DFT results

InAlSe2 [P4/mmm] was studied in DFT-PBEsol, where its calculated bandgap energy equals 0.0 eV.

Measurements on AgGaSe2 (chalcopyrite, I-42d) find a band gap of 1.8 eV (298 K, direct). Within SCAN, AgGaSe2 [P3m1] is found to have a calculated bandgap energy of 0.3 eV.

Within GW (G0W0 from r²SCAN), C<sub>5</sub>H<sub>5</sub>BO<sub>4</sub> [#14] (biaxial ε<sub>∥</sub> = -1.2%, (001) plane) is found to have a calculated lowest direct band-gap energy E<sub>dir</sub> of 5.288 eV.

RuIrCo [#156] was studied in PET-OMat-S (machine-learned potential), where its E<sub>f</sub> equals 0.0 eV atom⁻¹.

Nb2MoO8 [Cmm2] (on the lattice of V2MoO8) was studied in DFT-HSE06, where its onset of the high-absorption region (α ≥ 10/μm) equals 4.002 eV, its reflectance (589 nm) equals 15.33 %, its refractive index at 589 nm equals 2.287, its optical constant k at λ = 589 nm equals 0.000, its refractive index at 193 nm equals 2.707 and its optical constant k at λ = 193 nm equals 1.329.

Within PET-MAD-S 1.6 (machine-learned potential), Mg<sub>3</sub>SnSe<sub>2</sub>Te<sub>2</sub> [#160] is found to have an E<sub>f</sub> of -1.0 eV atom⁻¹.

Pb<sub>2</sub>LiCuS<sub>2</sub>F<sub>2</sub> [#115] was studied in DFT-r2SCAN, where its mean atomic volume equals 17 Å³ per atom.

Within DFT-HSE06, MnSTe [#216] is found to have an elastic stiffness constant C<sub>44</sub> of 52.24 GPa, a Poisson's ratio (Hill) of 0.244, an isotropic aggregate V<sub>P</sub> of 4.599 km/s, an aggregate shear-wave velocity V<sub>S</sub> of 2.677 km/s and a Debye characteristic temperature from elastic data of 333.6 K.

Pd<sub>5</sub>NiGe<sub>4</sub> [#6] was studied in SevenNet-l3i5 (machine-learned potential), where its mean atomic volume equals 16 Å³ per atom.

Ti2Rh2ZnCu [C2/m] was studied in SCAN+rVV10, where its N(E) within ~0.2 eV of E<sub>F</sub> equals 0.617 states/eV per atom.

Within DFT-PBEsol, In<sub>3</sub>BP<sub>4</sub> [#44] (biaxial ε<sub>∥</sub> = +1.2%, (001) plane) is found to have a mean atomic volume of 23 Å³ per atom.

C<sub>3</sub>Br<sub>3</sub>N<sub>3</sub> [#15] was studied in DFT (LDA) (remark: doubtful), where its effective mass of electrons equals 1.82 m₀.